Computed values

zinc-blende GaAs, Se-Sn pair (SeAs–SnGa), charge 0, atom: As with 3 Ga at 2.42 to 2.44 Å and 1 Sn at 2.68 Å, 2.7 Å from the defect by HSE06 ΔSCF on r2SCAN geometries (remark: such values missed their lab check; one k-point can split like atoms by about 0.3 eV) → As 3d core-level shift (CLS) referenced to the ideal bulk crystal -0.23 eV
4H-SiC in P63mc, As-P pair (AsSi–PSi), 4H polytype, charge 0, on the Si site with 4 C at 1.88 to 1.89 Å and the Si site with 4 C at 1.89 to 1.90 Å, atom: As with 4 C at 1.97 to 2.48 Å, part of the defect by r2SCAN ΔSCF (remark: such values missed their lab check) → As 3d core-level binding energy shift relative to substitutional As on the Si site in charge state +1 -2.14 eV, initial-state contribution to the As 3d core-level shift relative to substitutional As on the Si site in charge state +1 -2.02 eV, core-hole screening contribution to the As 3d binding-energy shift with respect to substitutional As_Si with charge +1 -0.12 eV
cubic BAs in F-43m, Cu on B's site, charge -2, atom: As with 3 B at 2.05 Å and 1 Cu at 2.21 Å, 2.2 Å from the defect by r2SCAN ΔSCF (remark: such values missed their lab check; one k-point can split like atoms by about 0.3 eV) → As 3d core-level shift (CLS) referenced to the ideal bulk crystal -1.84 eV, initial-state contribution to the As 3d core-level shift relative to the perfect crystal -1.81 eV, screening contribution to the As 3d binding-energy shift with respect to the pristine crystal -0.03 eV
Al2O3 on As-terminated In0.5Ga0.5As(001), As atom (bonded to 1 Ga at 2.41 Å, 1 Al at 2.56 Å and 1 In at 2.69 Å; 4.2 Å from the defect's centre; 0.6 Å into the In0.5Ga0.5As from the interface) at an As dangling bond (backed by one As, one Ga and one In) with S in place of the As (charge -2; 1.0 Å into the In0.5Ga0.5As from the interface) in a stack by PBEsol ΔSCF on HSE06 geometries (remark: atoms' shifts narrowly missed their lab check; one small model of the interface; the alloy is an ordered stand-in; includes a wider rearrangement of the stack) → ΔBE(As 3d) vs. the interior average of defect-free In0.5Ga0.5As -0.91 eV, ΔE_init(As 3d) relative to the mean binding energy inside defect-free In0.5Ga0.5As -0.97 eV, final-state contribution to the As 3d binding-energy shift relative to the mean line inside defect-free In0.5Ga0.5As 0.06 eV
zinc-blende AlAs in F-43m, vacancy of Al next to interstitial H, charge -2, atom: As with 3 Al at 2.40 to 2.41 Å, 2.3 Å from the defect by PBEsol ΔSCF on r2SCAN geometries (remark: such values missed their lab check; one k-point can split like atoms by about 0.3 eV) → As 3d core-level shift (CLS) referenced to the ideal bulk crystal -1.33 eV
fully strained Al0.25Ga0.75As epilayer on GaAs(001), As atom (bonded to 1 Al at 2.43 Å and 3 Ga at 2.45 to 2.46 Å; 4.0 Å from the defect's centre; 4.9 Å into the Al0.25Ga0.75As from the interface) at Ga on As's site (charge 0; spin moment 2 μB; 4.9 Å into the Al0.25Ga0.75As from the interface) in a stack by HSE06 ΔSCF (remark: atoms' shifts narrowly missed their lab check; one small model of the interface; the alloy is an ordered stand-in; the mean of any spin-split line) → As 3d BE shift vs. the same atom without the defect -0.16 eV